DFT results

Sr3GaO (Pm-3m, #221) was studied in r2SCAN meta-GGA, where its theoretical density equals 4.30 g/cc, its energy relative to the most stable decomposition products equals 26 meV/atom, its cohesive energy equals 3.58 eV atom⁻¹ and its electronic DOS g(E_F) equals 0.41 per eV per atom.
The (10-10) surface of Cu2HfGa (P63/mmc) was studied in r2SCAN meta-GGA, where its surface energy σ equals 2.0 J/m2.
CrTe5 (P2/m, #10) was studied in r²SCAN+rVV10, where its theoretical density equals 6.54 g/cc, its cohesive energy equals 2.85 eV atom⁻¹ and its electronic DOS g(E_F) equals 0.22 per eV per atom.
Sr3FeTiO7 (I4mm, #107) was studied in r2SCAN meta-GGA, where its modulus of rigidity equals 86 GPa and its elastic modulus equals 215 GPa.
The (103) face of Mg3BeS4 (I-42m, #121) was studied in r2SCAN meta-GGA, where its surface energy σ equals 0.8 J/m2.
Within r2SCAN meta-GGA, Hf9W4Fe (P63/mmc, #194) (remark: the magnetic order is undecided) is found to have a maximum local magnetic moment of 1.29 μ_B, a saturation magnetization of 0.00 T, a magnitude of the spin polarisation of the Fermi-level density of states of 0.00 % and a magnetic energy difference ΔE = E_other − E_FM (lowest-energy other order) of -2 meV per magnetic atom.
Li4Sn3O8 (P4132) was studied in r2SCAN meta-GGA, where its ΔE_f equals -2.0 eV atom⁻¹.
Within HSE06 hybrid DFT, Ba17GaCr12S36 (P1, #1) is found to have a calculated band gap of 1.2 eV.
Within r²SCAN+rVV10, the (111) face of Sc3TiO (Pm-3m, #221) is found to have an electron work function of 3.9 eV.
SrYCuTe3 (Pnma) was studied in r²SCAN+rVV10, where its ΔE_f equals -1.4 eV atom⁻¹.
TlLaTiO4 (P4/nmm) was studied in G0W0 from r²SCAN, where its calculated E_g^G₀W₀ equals 3.99 eV.
Within r2SCAN meta-GGA, Pr4Mg3Rh2 (P2/m, #10) is found to have a ΔE_f of -0.4 eV atom⁻¹.
The (10-13) face of silicon telluride (P-31m, #162) was studied in r²SCAN+rVV10, where its surface energy σ equals 0.3 J/m2.
Within GW (G0W0 from r²SCAN), cubic magnesium silicide is found to have a calculated band gap of 0.8 eV. In the lab, it shows a band gap of 0.77 eV (cubic).
AgIn2AsS2 (I-4m2, #119) was studied in r2SCAN meta-GGA, where its calculated band gap equals 0.2 eV.
Sc2Ti3Si4 (Pnma, #62) was studied in r2SCAN meta-GGA, where its ΔE_f equals -0.9 eV atom⁻¹.
Within G0W0 with spin-orbit coupling, Zn2Sn2SbP3 (C2, #5) is found to have a calculated band gap of 1.0 eV.
Within r²SCAN+rVV10, RbCaAs (P4/nmm, #129) is found to have a modulus of rigidity of 12 GPa and an elastic modulus of 31 GPa.
The (001) face of AgAl3As2Te2 (P-4m2, #115) was studied in r2SCAN meta-GGA, where its ionization energy equals 4.6 eV.
AgCdInSe3 (I-42d, #122) (start: HSE06) was studied in GW (G0W0 from HSE06), where its calculated band gap equals 1.4 eV.
Within r²SCAN+U, RbVMo2O8 (P-3m1, #164) is found to have a magnetic moment per atom of 0.0 μ_B/atom.
Within the study of a molecule's splitting in DFT (r²SCAN, on a path from the gas that only a learned potential relaxed), the (11-21) face of GdNiZn (P-62m, #189) (remark: on the GdNi side of (11−21)) is found to have a r²SCAN barrier height E_b for dissociative chemisorption of gaseous H2S of 0.00 eV.
In3AlP4 (P-43m, #215) was studied in the study of doping limits (r²SCAN, against HSE06's band edges), where its n-type Fermi-level pinning position below the conduction band edge equals -0.45 eV, its E_pin(p-type) − E_VBM equals -0.15 eV and its larger of the doping-limit offsets E_C − E_lim(n) and E_lim(p) − E_V equals -0.15 eV.
Within HSE06 hybrid DFT, ScNbNi2Sn2 (R3m, #160) is found to have a calculated band gap of 0.6 eV.
Within r2SCAN meta-GGA, the (013) surface of MgFeIr (Imma) is found to have an electron work function of 4.1 eV.
Within the study of a defect (r²SCAN+rVV10, against HSE06's band edges), H_{i} in PrSF (P4/nmm, #129) is found to have a defect formation energy (DFE) with E_F at the center of the band gap, under defect-favoring growth conditions of 1.12 eV.
Within r2SCAN meta-GGA, the (121) face of Tm3Pd4Ge4 (Immm, #71) (remark: on (121), S next to Tm, H to Pd and Tm) is found to have an energy barrier for H2S dissociation from the molecularly adsorbed state (r²SCAN) of 0.07 eV and a H2S dissociation TS energy (r2SCAN) of -0.686 eV.
Within r2SCAN meta-GGA, TcAl2 (I4/mmm, #139) (remark: the magnetic order is undecided) is found to have a magnetic moment per atom of 0.3 μ_B/atom.
Ga2SeS (P-3m1) was studied in the study of doping limits (r²SCAN+rVV10, against HSE06's band edges), where its E_pin(p-type) − E_VBM equals -0.26 eV.
Sc2TiN3 (P-3m1, #164) was studied in r²SCAN+rVV10, where its B_0 equals 244 GPa.
Within r2SCAN meta-GGA, Tl2WO4 (P-3m1) is found to have a volume of 20 Å3/atom.
thorium nitride iodide (R-3m, #166) was studied in the RPA on parting layers (on PBEsol's orbitals, with r²SCAN+D4's spacing and relaxation), where its ACFDT-RPA exfoliation energy E_exf equals 9.9 meV Å⁻².